First-principles data

mTASK predicts that Ba1 Cd1 O2 [P4/nmm, no. 129] has an electron band mass of 0.29 m_e. HSE06+D3(BJ) predicts that C4H9N7 [P2_1/m, no. 11] (under an applied pressure of 2 GPa) has an electron band mass of 1.70 m_e. rVV10 gives C4 F6 I2 Te1 [C2/c, no. 15] an electron band mass of 2.22 m_e. LAK predicts that Ni1 Pt1 Si2 Ti2 [R3m, no. 160] has an electron band mass of 3.56 m_e. PBEsol gives Ga2 Se4 Te1 [I4/m, no. 87] (under uniaxial strain of -1% in the [001] direction) an electron band mass of 0.20 m_e. PBEsol gives Ga3Al2N4P [Cm] an electron band mass of 0.19 m_e. MN15-L gives CaB2Se4 [I4/m] (on the lattice of CaB2S4) an electron band mass of 0.71 m_e. vdW-DF-C09 predicts that ordered K0.5Li1.5S [R-3m, no. 166] has an electron band mass of 0.38 m_e.